r²SCAN+rVV10 gives GeBi3InSe7 [P3m1] (remark: doubtful) a CBM effective mass of 0.18 mₑ.
GLLB-SC predicts that Na2YAuCl6 [Fm-3m] has a CBM effective mass of 0.48 mₑ.
r2SCAN gives Sc2InGaO6 [Cm] a CBM effective mass of 0.46 mₑ.
LDA gives CdHgZn6S8 [P3m1] a CBM effective mass of 0.14 mₑ.
PBE+D3 predicts that SnGe2O6 [C222] has a CBM effective mass of 0.38 mₑ.
MS2 predicts that BAl7N8 [P3m1] has a CBM effective mass of 0.33 mₑ.
LAK predicts that BaAg2GeS4 [I-42m] has a CBM effective mass of 0.25 mₑ.
mBJ predicts that Ga2Al2SbPAs2 [Aem2] has a CBM effective mass of 0.19 mₑ.
rev-vdW-DF2 predicts that Ge2NF [Pmn21] has a CBM effective mass of 0.25 mₑ.
PBE gives Sc2InN3 [Immm] a CBM effective mass of 0.42 mₑ.
RPBE predicts that α-Si3N4 (+2.4% (10-10) biaxial strain) has a CBM effective mass of 0.79 mₑ. When Si3N4 (amorphous) is measured, the electron mass is 0.5 m_e (film, approximate value).
PBEsol gives AgInSeS [I212121] (fixed AgGaSeS cell) (remark: doubtful: the gap is so narrow that the bands may be inverted) a CBM effective mass of 0.06 mₑ.
PBE+D3(BJ) gives TlGaS2 [P-6m2] a CBM effective mass of 0.09 mₑ.
WC predicts that SnGeO4 [P2/c] (+2% (001) biaxial strain) has a CBM effective mass of 0.15 mₑ.
WC gives Ba4HfSnO8 [C2/m] a CBM effective mass of 0.46 mₑ.
PBE+D3(BJ) predicts that ScVCl8 [P2] (on the lattice of ScNbCl8) has a CBM effective mass of 3.02 mₑ.